DFT results

O-site vacancy in amorphous quaternary In–Ga–Zn–O, In:Ga:Zn = 2:1:1, 171-atom sample no. 8, Fermi level at the conduction band minimum, against ½O2; DD-PBE0 (remark: a learned potential made the glass; not checked against measurements); E_form (q = +2, most stable site) 2.43 eV; E_form (q = 0, most stable site) 2.37 eV
interstitial H in amorphous InGaZnO4 of low density (5.24 g/cm³), 168-atom sample no. 1, Fermi level at the conduction band minimum, against ½H2; DFT (r2SCAN) (remark: a learned potential made the glass; not checked against measurements); E_form (q = +1, most stable site) -1.09 eV; lowest formation energy over sites at charge -1, considering only hydride configurations at -1 0.17 eV; minimum formation energy across sites in the -1 charge state (O–H configuration with two electrons trapped nearby) -0.42 eV
V_O in a-In-Zn-O (In:Zn = 1:5), mean over samples, Fermi level at the conduction band minimum, against ½O2; hybrid DFT (HSE06) (remark: a learned potential made the glass; not checked against measurements); E_form (q = +2, most stable site) 1.81 eV; E_form (q = 0, most stable site) 2.48 eV
V_O in a-In-Ga-O (In:Ga = 2:1), 180-atom sample no. 5, Fermi level at the conduction band minimum, against ½O2; hybrid DFT (HSE06) (remark: a learned potential made the glass; not checked against measurements; corrected for the glass's own relaxation); E_form (q = +2, most stable site) 1.10 eV
a-In-Zn-O (In:Zn = 5:1) containing an H_i defect, 174-atom sample no. 3, Fermi level at the conduction band minimum, against ½H2; DFT (r2SCAN) (remark: a learned potential made the glass; not checked against measurements; the trap may ionise in a larger cell; includes a lasting rearrangement of the glass); minimum formation energy across sites in the -1 charge state (O–H configuration with two electrons trapped nearby) -0.57 eV
an O vacancy in amorphous Ga-Zn oxide (Ga:Zn = 1:5), 150-atom sample no. 7, Fermi level at the conduction band minimum, against ½O2; DFT (r2SCAN) (remark: a learned potential made the glass; not checked against measurements); E_form (q = 0, most stable site) 2.85 eV
a-In-Ga-O (In:Ga = 1:1) containing an H_i defect, 180-atom sample no. 5, Fermi level at the conduction band minimum, against ½H2; DFT (r2SCAN) (remark: a learned potential made the glass; not checked against measurements; the trap may ionise in a larger cell; includes a lasting rearrangement of the glass); minimum formation energy across sites in the -1 charge state (O–H configuration with two electrons trapped nearby) 0.41 eV
V_O in a-Ga-Zn-O (Ga:Zn = 2:1), 168-atom sample no. 1, Fermi level at the conduction band minimum, against ½O2; DD-PBE0 (remark: a learned potential made the glass; not checked against measurements); E_form (q = +2, most stable site) 4.32 eV; E_form (q = 0, most stable site) 2.87 eV
oxygen vacancy (V_O) in a-Ga₂O₃, 180-atom sample no. 8, Fermi level at the conduction band minimum, against ½O2; hybrid DFT (HSE06) (remark: a learned potential made the glass; not checked against measurements); E_form (q = +2, most stable site) 4.23 eV; E_form (q = 0, most stable site) 2.84 eV
O-site vacancy in amorphous quaternary In–Ga–Zn–O, In:Ga:Zn = 1:1:2, 162-atom sample no. 6, Fermi level at the conduction band minimum, against ½O2; HSE06 (relaxed in HSE06) (remark: a learned potential made the glass; not checked against measurements); E_form (q = +2, most stable site) 2.76 eV; E_form (q = 0, most stable site) 2.65 eV
a-Ga-Zn-O (Ga:Zn = 1:2) containing an H_i defect, 156-atom sample no. 1, Fermi level at the conduction band minimum, against ½H2; HISS (remark: a learned potential made the glass; not checked against measurements); E_form (q = +1, most stable site) 0.01 eV; lowest formation energy over sites at charge -1, considering only hydride configurations at -1 -0.32 eV; minimum formation energy across sites in the -1 charge state (O–H configuration with two electrons trapped nearby) -0.12 eV
an O vacancy in amorphous Ga-Zn oxide (Ga:Zn = 5:1), mean over samples, Fermi level at the conduction band minimum, against ½O2; HISS (remark: a learned potential made the glass; not checked against measurements); E_form (q = +2, most stable site) 4.41 eV; E_form (q = 0, most stable site) 3.07 eV
interstitial hydrogen in amorphous indium gallium zinc oxide (In:Ga:Zn = 2:1:2), 161-atom sample no. 6, Fermi level at the conduction band minimum, against ½H2; DD-PBE0 (remark: a learned potential made the glass; not checked against measurements); E_form (q = +1, most stable site) -0.84 eV; lowest formation energy over sites at charge -1, considering only hydride configurations at -1 0.59 eV; minimum formation energy across sites in the -1 charge state (O–H configuration with two electrons trapped nearby) -0.59 eV
O-site vacancy in amorphous quaternary In–Ga–Zn–O, In:Ga:Zn = 1:4:1, 174-atom sample no. 7, Fermi level at the conduction band minimum, against ½O2; DD-PBE0 (remark: a learned potential made the glass; not checked against measurements); E_form (q = +2, most stable site) 3.97 eV; E_form (q = 0, most stable site) 2.95 eV
interstitial hydrogen in amorphous indium gallium zinc oxide (In:Ga:Zn = 3:2:1), 174-atom sample no. 1, Fermi level at the conduction band minimum, against ½H2; DFT (r2SCAN) (remark: a learned potential made the glass; not checked against measurements); E_form (q = +1, most stable site) -1.23 eV; lowest formation energy over sites at charge -1, considering only hydride configurations at -1 0.90 eV
interstitial hydrogen in amorphous indium gallium zinc oxide (In:Ga:Zn = 3:1:2), 168-atom sample no. 4, Fermi level at the conduction band minimum, against ½H2; DD-PBE0 (remark: a learned potential made the glass; not checked against measurements); E_form (q = +1, most stable site) -1.05 eV; lowest formation energy over sites at charge -1, considering only hydride configurations at -1 0.54 eV